Ni5Fe2Cr (I4/mmm), neutral Fe antisite on the Ni site (next to 4 Fe and 8 Ni), relative to the pure elements, supercell of 32 atoms by PET-OMat-S (machine-learned potential) => E_form -0.02 eV